At the r2SCAN level, Sr2Bi2O5 (P21/m) shows a cell volume per atom of 19.0 Å³/atom.
At the r2SCAN level, LiBa3Zn2Si3 (P-62m, #189) (spin-orbit: if heavy) shows a r2SCAN logarithmically averaged phonon energy ħω_log, with the spin-orbit coupling correction if any of 16.8 meV, an intrinsic London penetration depth from r²SCAN, with any correction for spin-orbit coupling of 92 nm, a ξ_clean (r²SCAN, incl. spin-orbit coupling correction, if any) of 4695 nm and a λ⟨ω²⟩ (r2SCAN, with any SOC correction) of 205 meV².
According to HSE06, K2AgAlAs2 (Ibam, #72) has a cell volume per atom of 25.5 Å³/atom.
At the r2SCAN level, BaZnSnWO6 (R3m, #160) shows a cell volume per atom of 13.7 Å³/atom.
At the DD-r2SCANH with spin-orbit coupling level, InGa2P3 (Imm2, #44) shows a theoretical bandgap of 2.25 eV.
At the r2SCAN+U level, MgMo2O4 (Fd-3m) shows a ρ_calc of 5.49 g/cc and a decomposition energy (negative if stable) of -4 meV/atom.
At the r2SCAN+rVV10 level, BaLaThCu3Sb4 (P1, #1) shows a ΔHf of -0.82 eV per atom.
According to r2SCAN, Rh2Te (I4/mmm, #139) has a Fermi-level density of states of 0.45 per eV per atom.
According to HSE06, KSrTiTaO6 (P4mm) has a theoretical bandgap of 3.03 eV.
According to r2SCAN+rVV10, CsRbHgGe (Ama2, #40) has a net magnetization of 0.00 Bohr magnetons per atom.
At the r2SCAN level, La2Nd2O5 (C2/m, #12) shows an energy width ΔE of the transparent range above the lowest plasmon resonance of 0.13 eV, a hyperbolic window width ΔE of 0.53 eV, a CIE 1976 a,b chroma of 23, a color coordinate L* of 45, a CIELAB red–green component of 20 and a b* color value (+ yellow, − blue) of 11.
At the PBEsol, for the best-conducting or the mean polarisation level, RhPtAl2 (Fm-3m, #225) (wavelength: 633, thickness: 10) (remark: above a zero of ε1 at 2.20 eV that is too damped to count) shows an Epl of the lowest plasmon mode (best-conducting or average polarization) of 18.95 eV.
According to DD-r2SCANH with spin-orbit coupling, RbLi2I2Br (Imm2, #44) has a theoretical bandgap of 6.49 eV.
At the r2SCAN level, Ag2GeO3 (P-1) shows a net magnetization of 0.00 Bohr magnetons per atom.
At the r2SCAN level, the (013) surface of Nb5ReNi2B6 (Amm2) (no spin) shows a specific surface energy of 2.96 J m-2.
According to r2SCAN, half-Heusler ThPtSn has a net magnetization of 0.00 Bohr magnetons per atom.
At the Boltzmann equation in r2SCAN level, ScAlF6 (R-3, #148) (temperature: 300) shows an orientationally averaged κ_lat at 300 K from r2SCAN of 5.6 W/m-K, a smallest eigenvalue of the κL tensor at 300 K (r2SCAN-BTE) of 5.08 W/m-K, a κL,max/κL,min at 300 K (r2SCAN, BTE) of 1.32, an average phonon linewidth-to-frequency ratio at 300 K from the Boltzmann transport equation with r2SCAN of 2.19 % and an off-diagonal fraction κOD/κL at 300 K (BTE, r2SCAN) of 7.58 %.
According to r2SCAN, Be2H2Se (I-42d, #122) has a net magnetization of 0.00 Bohr magnetons per atom.
At the r2SCAN level, La4InO3 (P63/mmc) shows a ΔHf of -2.36 eV per atom.
According to r2SCAN, Ba3SrSc2Ta2O12 (P4_2/mcm, #132) (remark: without LO-TO splitting) has a maximum zone-center phonon frequency (no LO-TO splitting) of 830 cm⁻¹.
At the r2SCAN level, Pd5Si3 (Amm2, #38) shows a ΔHf of -0.58 eV per atom.
According to HSE06, AgScSeS (R3m, #160) has a theoretical bandgap of 2.06 eV.
At the r2SCAN level, the (111) surface of Ti2C (Fd-3m) shows a work function Φ of 4.59 eV.
According to r2SCAN, TiMoC2 (P6_3/mmc, #194) has a cell volume per atom of 10.2 Å³/atom.